Simulation summary

Crystal, Space group, Case, lab value, Theory, Remark, Result
orthorhombic SrPb3V2O8, Amm2, -, -, SevenNet-0 (machine-learned potential), doubtful: it relaxed to a cell whose proportions differ from the given one's by over 8%; without LO-TO splitting, highest zone-center phonon 641 cm⁻¹
orthorhombic Li8SnGeO8, Amm2, -, -, evGW0@PBEsol, -, calculated band gap 6.10 eV
monoclinic NiPt2PdSi4, Pm, -, -, SevenNet-l3i5 (machine-learned potential), -, lowest optical phonon at the zone centre (negative if imaginary) 37.60 cm⁻¹
Ba2TlPCl2, P-6m2, -0.75% uniaxial strain along [1-100], -, rev-vdW-DF2, -, "energy relative to the unstrained cell 0.187 meV/atom; uniaxial stress, positive in tension -0.234 GPa"
triclinic Hg3GeO4, P1, -, -, MACE-MPA-0+D3(BJ) (machine-learned potential), without LO-TO splitting, highest zone-center phonon 722 cm⁻¹
alpha-Al, -, -, bulk modulus 72 GPa (298 K), DFT (PBEsol), -, bulk modulus 83 GPa
CaTiP2O8, C2/m, +1.2% biaxial strain in the (100) plane, -, r2SCAN meta-GGA, -, volume 12.4 Å³ per atom
tetragonal CeLu2In3, P4/mmm, -, -, DFT (PBEsol), -, formation energy -0.41 eV per atom
NiAs-type IrSb, -, -, -, PET-MAD-S 1.6 (machine-learned potential), -, volume 19.7 Å³ per atom
cubic LiPd2, Fd-3m, -, -, DFT-LDA, -, bulk modulus 125 GPa
trigonal KMnBiCl6, P312, -, -, PET-OMat-S (machine-learned potential), -, elastic constant C44 5.43 GPa; Poisson's ratio (Hill average) 0.317; longitudinal speed of sound in a polycrystal 2.737 km/s; transverse speed of sound in a polycrystal 1.418 km/s; elastic Debye temperature 149.2 K
Ti4AlN3 MAX phase, -, -, -, MACE-MPA-0 (machine-learned potential), -, formation energy -1.50 eV per atom
WSn2, Fddd, -, -, SevenNet-0 (machine-learned potential), -, shear modulus (Hill average) 29.89 GPa; Young's modulus (Hill average) 82.97 GPa; Poisson's ratio (Hill average) 0.388; longitudinal speed of sound in a polycrystal 3.873 km/s; transverse speed of sound in a polycrystal 1.657 km/s; elastic Debye temperature 200.8 K
orthorhombic Hg2Pt2Ga, Immm, -, -, PET-OMat-S (machine-learned potential), -, formation energy -0.20 eV per atom
FeVP2O8F2, P-1, -, -, HSE06 hybrid DFT, -, largest spin moment on one atom 4.314 μB
cubic MnRuRhGe, F-43m, -, -, DFT (PBEsol), -, bulk modulus 238 GPa